Within r²SCAN, HfH2Te [R3m, no. 160] is found to have a r2SCAN electronic dielectric constant of 17.29.
Within r²SCAN, Na3GaS3 [P21/c] is found to have a r2SCAN electronic dielectric constant of 3.67.
Cd2P2O7 [P-1] was studied in r²SCAN, where its r2SCAN electronic dielectric constant equals 3.10.
BiAl8As7 [F-43m, no. 216] was studied in r²SCAN, where its r2SCAN electronic dielectric constant equals 8.85.
Within r²SCAN, Ta2SbO6F [Imma, no. 74] is found to have a r2SCAN electronic dielectric constant of 5.40.
GaNaTe2 [I4/mcm, no. 140] was studied in r²SCAN, where its r2SCAN electronic dielectric constant equals 8.35.
Within r²SCAN, Co2O3 [Pbcn, no. 60] is found to have a r2SCAN electronic dielectric constant of 12.94.
InSiTe3 [P-31m, no. 162] was studied in r²SCAN, where its r2SCAN electronic dielectric constant equals 12.30.
Within r²SCAN, Al2Te3 [Cc, no. 9] is found to have a r2SCAN electronic dielectric constant of 7.15.
Nb2SrKO6F [Immm, no. 71] was studied in r²SCAN, where its r2SCAN electronic dielectric constant equals 3.64.
KAlF4 [P4/mbm] was studied in r²SCAN, where its r2SCAN electronic dielectric constant equals 1.95.
Within r²SCAN, NbLiN2 [Pnma, no. 62] is found to have a r2SCAN electronic dielectric constant of 8.24.
MoLa6O12 [R-3, no. 148] was studied in r²SCAN, where its r2SCAN electronic dielectric constant equals 4.60.
Ba3P6O6N8 [P-3] was studied in r²SCAN, where its r2SCAN electronic dielectric constant equals 3.55.
Within r²SCAN, seligmannite (CuPbAsS3) is found to have a r2SCAN electronic dielectric constant of 8.38.
NbVO5 [Cc] was studied in r²SCAN, where its r2SCAN electronic dielectric constant equals 4.76.
Sc2GeO5 [C2/c, no. 15] was studied in r²SCAN, where its r2SCAN electronic dielectric constant equals 3.77.
Within r²SCAN, In2MoO6 [P42/mnm] is found to have a r2SCAN electronic dielectric constant of 5.75.
Sr4TeSe3 [R3m, no. 160] was studied in r²SCAN, where its r2SCAN electronic dielectric constant equals 3.57.
Hg3MgSe4 [P-43m, no. 215] was studied in r²SCAN, where its r2SCAN electronic dielectric constant equals 9.57.
Within r²SCAN, AlLiRb2F6 [Fm-3m, no. 225] is found to have a r2SCAN electronic dielectric constant of 2.11.
Within r²SCAN, Cd2Mg2Te3Se [P-4m2, no. 115] is found to have a r2SCAN electronic dielectric constant of 5.97.
rock salt BaO [Fm-3m, no. 225] was studied in r²SCAN, where its r2SCAN electronic dielectric constant equals 3.89. In experiments on it, the electronic permittivity is 4 (square of refractive index).
Within r²SCAN, Al3GaN4 [Pmn21, no. 31] is found to have a r2SCAN electronic dielectric constant of 4.47.